Calculated properties

formula  case  functional  remark  result
dissociation of adsorbed SiH3Cl into adsorbed SiH2Cl and H on the I-covered, Si-terminated TaSi2(10-12) surface (6.5 I nm⁻²)  1.53 nm² cell  rev-vdW-DF2  the barrier may be far too high, as the path may not begin at the reactant's lowest pose; the surface itself rearranges; the layer rearranges into a higher form than its reference, and a lower one may exist; the search may have missed a lower arrangement of the layer; getting through the layer probably has a higher barrier  Si-H distance in the transition state (breaking bond) 1.95 Å; magnitude of the transition state's imaginary frequency (rigid slab) 255 cm-1; net Bader charge on the adsorbate in the transition state -0.48 e; zero-point correction to the forward barrier -0.06 eV
Si2H6* + F* → SiH3SiH2* + HF* step on Si-terminated TiSi2(111) in the C54 structure at 15.4 nm⁻² F precoverage  1.36 nm² cell  rev-vdW-DF2  the layer has a lower arrangement that the search missed; the surface itself rearranges; the layer rearranges into a lower form than its reference; may include a further rebuilding of the surface  Si-H distance in the transition state (breaking bond) 1.92 Å; H-F distance in the transition state (forming bond) 1.15 Å; magnitude of the transition state's imaginary frequency (rigid slab) 754 cm-1; net Bader charge on the adsorbate in the transition state -0.19 e; zero-point correction to the forward barrier -0.08 eV
Si3H8(ads) → SiH3SiHSiH3(ads) + H(ads) on WSi2(112) (tetragonal, Si termination, O precoverage 12.9 nm⁻²)  1.24 nm² cell  rev-vdW-DF2  the surface itself rearranges; may include a further rebuilding of the surface  Si-H distance in the transition state (breaking bond) 2.19 Å; magnitude of the transition state's imaginary frequency (rigid slab) 1074 cm-1; net Bader charge on the adsorbate in the transition state -0.45 e; zero-point correction to the forward barrier -0.04 eV
SiH3N(CH3)2(ad) → SiH2N(CH3)2(ad) + H(ad) on Co/Si-terminated CoSi(100) precovered with N(CH3)2 at 3.4 × 10¹⁴ cm⁻²  1.17 nm² cell  rev-vdW-DF2  the layer rearranges into a higher form than its reference, and a lower one may exist  Si-H distance in the transition state (breaking bond) 2.20 Å; magnitude of the transition state's imaginary frequency (rigid slab) 375 cm-1; net Bader charge on the adsorbate in the transition state -0.25 e; zero-point correction to the forward barrier -0.05 eV